Computed values

HfNbC₂ [R-3m] / PBE / ρ 10.33 g/cc / mean nearest-neighbour distance 2.268 Å / length of lattice vector a 3.222 Å / cell parameter along the c axis 15.85 Å / average nearest-neighbor distance at the 6-coordinate Hf site 2.308 Å
Y₂Sc₃AlN₆ [P3m1], under biaxial strain of +1.5% in the (0001) plane, other dimensions fixed / LDA / mean nearest-neighbour distance 2.261 Å / distance from nitrogen to the closest atom in its first coordination shell 2.169 Å / longest center-to-vertex distance in the N coordination polyhedron 2.368 Å
WMoO₄ [P-6m2], (0001) biaxial strain, ε = -1% / HSE06@PBE / calculated band gap Eg 1.46 eV
Co₃PtSi₄ [R3] / PET-OMat-S (machine-learned potential) / volume 11.8 A^3/atom